Calculated properties

Crystal & Space group & Method & Shortest Ca nearest-neighbour distance [Å] & Longest Ca bond length in the first coordination shell [Å] \\
\hline
Ca4Bi4O8IBr3 & Cm, monoclinic & r2SCAN & 2.321 & 2.340 \\